PBEsol run on La₄Si₃ in No. 220, neutral N at an interstitial site, 28-site supercell, μ_La at the La-rich limit finished: defect formation enthalpy ΔHf = -1.19 eV
LDA run on Ti2Si in P31m, neutral Si vacancy (site 2 of 2), 27-atom cell, Si-rich (remark: doubtful: it includes the strain energy of another functional's geometry) finished: defect formation enthalpy ΔHf = 3.96 eV
MACE-MPA-0+D3(BJ) (machine-learned potential) run on YAgSeTe in No. 35, neutral vacancy on the Se sublattice, 32-atom host supercell, chemical potentials taken from the elemental phases finished: defect formation enthalpy ΔHf = 2.95 eV
r2SCAN+SOC run on SrPt₂Zn₄ in No. 136, neutral Sr self-interstitial, 28-atom host supercell, chemical potentials taken from the elemental phases (remark: doubtful: it includes the strain energy of another functional's geometry) finished: defect formation enthalpy ΔHf = 3.58 eV
r2SCAN run on RhCo2Ni3Al6 in P4/mmm, neutral Ni vacancy (site 1 of 2), 48-atom cell, from the pure elements finished: defect formation enthalpy ΔHf = 1.28 eV
r2SCAN run on Zr2PdCu3In2 in P-4m2, neutral Zr-on-In antisite, 32-atom cell, from the pure elements finished: defect formation enthalpy ΔHf = 1.24 eV
MS2 run on AlOCl, neutral vacancy on the Cl sublattice in a sheet, 24-atom host supercell, chemical potentials taken from the elemental phases (remark: doubtful: it includes the strain energy of another functional's geometry) finished: defect formation enthalpy ΔHf = 3.70 eV
HSE06 run on Ga₄NP₂As in No. 6, neutral As-on-P antisite defect (site 2 of 2), 32-atom host supercell, chemical potentials taken from the elemental phases finished: defect formation enthalpy ΔHf = 0.23 eV
HSE06 run on Mg₃Cd₃Se₄Te₂ in No. 1, neutral vacancy on the Te sublattice (next to 2 Cd and 2 Mg), 24-atom host supercell, chemical potentials taken from the elemental phases (remark: doubtful: it includes the strain energy of another functional's geometry) finished: defect formation enthalpy ΔHf = 2.70 eV
r2SCAN run on Mg3Zn8Ga in Cm, neutral Zn vacancy (site 5 of 6), 36-atom cell, from the pure elements (remark: doubtful: it includes the strain energy of another functional's geometry) finished: defect formation enthalpy ΔHf = 0.04 eV
PET-MAD-S 1.6 (machine-learned potential) run on YB in No. 63, neutral vacancy on the B sublattice, 36-site supercell, μ_B at the B-rich limit finished: defect formation enthalpy ΔHf = 2.42 eV
SOGGA run on ScAu₄Zn₂Al in No. 166, neutral vacancy on the Sc sublattice, 32-atom host supercell, chemical potentials taken from the elemental phases (remark: doubtful: it includes the strain energy of another functional's geometry) finished: defect formation enthalpy ΔHf = 3.03 eV
WC run on CoAl₃ in No. 63, neutral B at an interstitial site, 24-site supercell, μ_Al at the Al-rich limit (remark: doubtful: it includes the strain energy of another functional's geometry) finished: defect formation enthalpy ΔHf = 2.32 eV
SG4 run on RhAuCu₁₄ in No. 38, neutral Au-on-Cu antisite defect (site 1 of 7), 48-atom host supercell, chemical potentials taken from the elemental phases (remark: doubtful: it includes the strain energy of another functional's geometry) finished: defect formation enthalpy ΔHf = -0.12 eV
r2SCAN+SOC run on Au3Ag5In4 in P3m1, neutral Au-on-Ag antisite (next to 6 Ag and 6 In), 48-atom cell, from the pure elements (remark: doubtful: it includes the strain energy of another functional's geometry) finished: defect formation enthalpy ΔHf = -0.32 eV
HSE06 run on Ga₂B₅N₆As in No. 8, neutral vacancy on the B sublattice (site 3 of 5), 42-atom host supercell, chemical potentials taken from the elemental phases (remark: doubtful: it includes the strain energy of another functional's geometry) finished: defect formation enthalpy ΔHf = 3.21 eV